## the reactant complex of the gas-phase abstraction Ru(MeCp)2 + CH3 → Ru(cyclo[C(CH2)CHCHCHCH])(MeCp) + CH4, doublet
PW6B95-D3(BJ)//ωB97X-D3(BJ) results
remark: not checked against measurements
ΔH_298 with respect to the isolated reactants: -0.8 kJ/mol